* In2Al2As3Sb [R3m]: DFT-r2SCAN (remark: without LO-TO splitting) top zone-centre optical mode 362 1/cm
* HfH2SeS [C2/m]: SevenNet-0+D3(BJ) (machine-learned potential) heat of formation -0.92 eV/atom
* Au4CuIn [C2/m]: DFT-HSE06 electronic density of states near the Fermi level (within about 0.2 eV) 0.251 states/eV per atom
* SSeZn₂ [P4̄m2, tetragonal]: SCAN V/N 20.9 Å3/atom
* Au₂In₄Ni [R3̄m, rhombohedral]: PET-OMat-S (machine-learned potential) bulk modulus B0 63 GPa
* CsI₂O₆Rb [Pm, monoclinic]: SevenNet-0 (machine-learned potential) (remark: without LO-TO splitting) top zone-centre optical mode 778 1/cm
* Bi₄Hg₂SiSn [I4̄, tetragonal]: DFT-PBEsol heat of formation 0.20 eV/atom
* CsSnAlF6 [P1]: PET-MAD-S 1.6+D3(BJ) (machine-learned potential) V/N 17.1 Å3/atom